Simulation summary

When GeNi₃PtSi₃ (No. 6) (+1% biaxial strain in the (001) plane) is calculated with MACE-MPA-0 (machine-learned potential), the V/N is 13.4 Å³ per atom.